Simulation summary

amorphous Ca0.6Al0.4O1.2 on 4H-SiC / r2SCAN with hybrid band edges (remark: a learned potential made the glass; this method failed a lab check: barrier for electrons) / CBO (barrier for electrons) 0.16 eV
Hf₃Ir/a-SiO₂ stack / DFT-r2SCAN (remark: a learned potential made the glass) / effective work function of the metal on the dielectric 3.636 eV / work function Φ of the detached electrode 3.434 eV / work of adhesion W_ad for rigid separation 2.952 J/m²
TaSi₂(0001)/Li₂Se(111) / r2SCAN+rVV10 (remark: this method failed a lab check: work of separation) / W_sep 0.72 J/m²
HfSiO₄(100)/Sr₂PdO₃(101) / r2SCAN+rVV10 with HSE06 band edges / valence-band offset (HfSiO₄ minus Sr₂PdO₃) -3.01 eV / conduction-band offset (HfSiO₄ minus Sr₂PdO₃) 2.25 eV
Mo₃S₄/3C-SiC(100) contact / DFT-r2SCAN / interfacial energy γ 1.30 J/m²
4H-SiC–a-Y₀.₇Hf₀.₃O₁.₆₅ interface / r2SCAN with hybrid band edges (remark: a learned potential made the glass; this method failed a lab check: barrier for electrons) / CBO (barrier for electrons) 0.219 eV
ZrSe2 on Mo0.25W0.75Te2 / r2SCAN+rVV10 with HSE06 band edges (remark: unreliable, as it has next to no gap; this method failed a lab check: barrier for holes) / valence-band offset (Mo₀.₂₅W₀.₇₅Te₂ minus ZrSe₂) 1.007 eV
Ru impurity at the Ni site of the NiSi(100)/Si(111) heterointerface, 0.65×10¹⁴ per cm² / DFT-r2SCAN (remark: the contact is strongly strained; an idealized interface; this method failed its lab check) / E_seg (relative to bulk NiSi) -0.48 eV
Ti₃Al(101̄0)/ZrSi₂(001) / r2SCAN+rVV10 / W_sep 3.69 J/m² / minimum distance across the interface d_min 2.51 Å / work function of Ti₃Al minus that of ZrSi₂ -0.78 eV
CdP₂(100)/CaZnF₄(001) / r2SCAN+rVV10 with HSE06 band edges / valence-band offset (CdP₂ minus CaZnF₄) 5.94 eV / conduction-band offset (CdP₂ minus CaZnF₄) 0.23 eV
V₃B₂(201)/Bi₂MoO₆(100) interface / r2SCAN+rVV10 with HSE06 band edges (remark: this method failed a lab check: a barrier's change between two metals on one substrate) / n-type barrier height 0.17 eV / p-type barrier height 2.88 eV
InAs(110)/ScNbO₄(110) / r2SCAN+rVV10 with HSE06 band edges / valence-band offset (InAs minus ScNbO₄) 3.45 eV / conduction-band offset (InAs minus ScNbO₄) -1.40 eV
BeO(112̄0)/Mo(100) / r2SCAN+rVV10 (remark: an idealized interface; this method failed its lab check) / inverse interfacial capacitance density in the optical limit -0.4 m²/F / added EOT (electronic response only) -0.2 Å
BAs(110)/InSb(110) / r2SCAN+rVV10 / W_sep 1.05 J/m² / minimum distance across the interface d_min 2.28 Å / interface dipole potential 0.79 eV
monolayer WSe₂–a-HfMgO₃ interface / r2SCAN with hybrid band edges (remark: a learned potential made the glass; this method failed its lab check) / CBO (barrier for electrons) 2.157 eV / VBO (barrier for holes) 2.246 eV
CoS₂(100)/GaP(100) / r2SCAN+rVV10 / minimum distance across the interface d_min 2.58 Å / interface dipole potential -0.06 eV
Rh₂Si/Si(100) contact, with segregated Hf / r2SCAN with HSE06 band edges (remark: this method failed its lab check) / n-type barrier height 0.63 eV / p-type barrier height 0.49 eV
TaSb₂(101̄)/YI₃(0001) / r2SCAN+rVV10 / minimum distance across the interface d_min 3.85 Å / interface dipole potential 0.19 eV
crystalline W3VC4 on amorphous HfO2 with 2 O/nm² between them / r2SCAN with HSE06 band edges (remark: a learned potential made the glass; doubtful) / p-type barrier height 3.298 eV
PtSn₂/Ge(111) contact / DFT-r2SCAN / interfacial energy γ 0.63 J/m²
β-Ga₂O₃/β-(InₓGa₁₋ₓ)₂O₃ (x = 0.25) on a (001) β-In₀.₂₅Ga₁.₇₅O₃ substrate / a dielectric-dependent hybrid + SOC (remark: this method failed a lab check: barrier for holes) / valence-band offset (β-Ga₂O₃ minus β-In₀.₅Ga₁.₅O₃) -0.004 eV
GaAs0.5625P0.4375/AlAs on AlAs0.375P0.625(001) / HSE06 + SOC / conduction-band offset (AlAs minus GaAs₀.₅₆₂₅P₀.₄₃₇₅) -0.469 eV / valence-band offset (GaAs₀.₅₆₂₅P₀.₄₃₇₅ minus AlAs) 0.327 eV / calculated band gap of GaAs₀.₅₆₂₅P₀.₄₃₇₅ 1.937 eV / calculated band gap of AlAs 1.794 eV
monolayer SnSe₂ in contact with Cu₃Au(111) / r2SCAN+rVV10 with HSE06 band edges (remark: this method failed a lab check: a barrier's change between two contacts, against spectra) / n-type barrier height -0.007 eV / p-type barrier height 1.442 eV
MoAl₅/CdSe(101̄0) contact / r2SCAN with HSE06 band edges (remark: this method failed its lab check) / n-type barrier height 0.00 eV / p-type barrier height 1.42 eV